First-principles data

We ran PBE0 on In3GaSe3S (R3m) (+4.5% shear strain between [1-100] and [0001]) and found that its calculated band gap is 1.86 eV. When Ga3NAs2 (P3m1) (+2.4% biaxial strain in the (10-10) plane, other dimensions held) is calculated with HSE06, the average DOS within approximately ±0.2 eV of the Fermi level is 0.068 states/eV per atom, the E_strain is 13.31 meV/atom and the ⟨σ∥⟩ (tension positive) is 4.395 GPa. When W3SiGe5 (C2) is calculated with r²SCAN, the density ρ is 11.77 g/cm3, the average nearest-neighbor distance is 2.616 angstrom, the lattice parameter a is 4.763 angstrom, the b lattice parameter is 8.273 angstrom, the c-axis lattice parameter is 6.749 angstrom and the angle β between the conventional lattice vectors a and c is 90.25 degrees. We ran G0W0+BSE on CaH4O2Br2 (C2/m) and found that its binding energy E_bind of the lowest momentum-direct exciton is 1.062 eV, its optical gap (lowest bright exciton) is 6.884 eV and its refractive index n at 589 nm with electron-hole interaction is 1.614. We ran r2SCAN+rVV10+SOC on GeAs2Te4 (R-3m) (-1.2% biaxial strain in the (0001) plane) and found that its E_strain is 2.492 meV/atom and its ⟨σ∥⟩ (tension positive) is -1.218 GPa. We ran optB88-vdW on TlZnF3 (Pm-3m) and found that its mean atomic volume is 14.6 Å^3/atom. We ran HSE06 on MoSi2 (P6222) (on the lattice of CrSi2) and found that its calculated direct band gap is 1.273 eV. We ran vdW-DF-cx on Cd2SnSiAs4 (I-42m) (+1.2% uniaxial strain along [100]) and found that its calculated band gap is 0.00 eV. When Zn3NCl2I (Pm) is calculated with rVV10, the lowest q = 0 optical phonon frequency ν_opt (minus sign if imaginary) is 53.96 1/cm. When Ta2HfAsP2 (Amm2) is calculated with PET-MAD-S 1.6 (machine-learned potential), the bulk modulus is 156 GPa. When RbLiHgF6 (P312) (on the lattice of KLiHgF6) is calculated with LDA (remark: without LO-TO splitting), the maximum zone-center phonon frequency (no LO-TO splitting) is 484 1/cm. When CO2 (Pa-3) is calculated with rev-vdW-DF2, the calculated band gap is 6.81 eV.